DFT results

Mg₆Ca [Pnma] was studied in DFT-r2SCAN, where its resistivity times mean free path along worst axis equals 32.3 ×10⁻¹⁶ Ω m².
GaRh₃ [Imm2] was studied in DFT-r2SCAN, where its resistivity times mean free path along worst axis equals 11.5 ×10⁻¹⁶ Ω m².
ZnLa₂Ge₃ [Pmm2] was studied in DFT-r2SCAN, where its resistivity times mean free path along worst axis equals 39.7 ×10⁻¹⁶ Ω m².
V2Ru [C2/m] was studied in DFT-r2SCAN, where its resistivity times mean free path along worst axis equals 9.37 ×10⁻¹⁶ Ω m².
Within DFT-r2SCAN, RuSc₂C₂ [P4/mbm] is found to have a resistivity times mean free path along worst axis of 37.6 ×10⁻¹⁶ Ω m².
Within DFT-r2SCAN, Sn₂Pr [Cmmm] is found to have a resistivity times mean free path along worst axis of 26.7 ×10⁻¹⁶ Ω m².
Within DFT-r2SCAN, Pt₃Mg₂Sb [R3̄m] is found to have a resistivity times mean free path along worst axis of 25.9 ×10⁻¹⁶ Ω m².
ZnPt₃Y₂Ge₄ [P4̄m2] was studied in DFT-r2SCAN, where its resistivity times mean free path along worst axis equals 20.4 ×10⁻¹⁶ Ω m².
Within DFT-r2SCAN, Sn₄Pd₁₅Fe [P4/mmm] is found to have a resistivity times mean free path along worst axis of 41.7 ×10⁻¹⁶ Ω m² and a spin polarisation of current of 42 %.
Bi₂AuPd₆ [C2/m] was studied in DFT-r2SCAN, where its resistivity times mean free path along worst axis equals 22.4 ×10⁻¹⁶ Ω m².
Within r2SCAN+U, Ti₅LaBa₄O₁₅ [C2/m] is found to have a resistivity times mean free path along worst axis of 67.7 ×10⁻¹⁶ Ω m² and a spin polarisation of current of 98 %.
ordered YPt₂Sn₀.₅Ge₁.₅ [P4̄m2] was studied in DFT-r2SCAN, where its resistivity times mean free path along worst axis equals 15.2 ×10⁻¹⁶ Ω m².
HfZr4C5 [I4/mmm] was studied in DFT-r2SCAN, where its resistivity times mean free path along worst axis equals 36.1 ×10⁻¹⁶ Ω m².
PtCaSb [P6̄m2] was studied in DFT-r2SCAN, where its resistivity times mean free path along worst axis equals 16.5 ×10⁻¹⁶ Ω m².
Within DFT-r2SCAN, Mg4PdAg5 [C2/m] is found to have a resistivity times mean free path along worst axis of 11.1 ×10⁻¹⁶ Ω m².
Within DFT-r2SCAN, InCu [C2/m] is found to have a resistivity times mean free path along worst axis of 15.0 ×10⁻¹⁶ Ω m².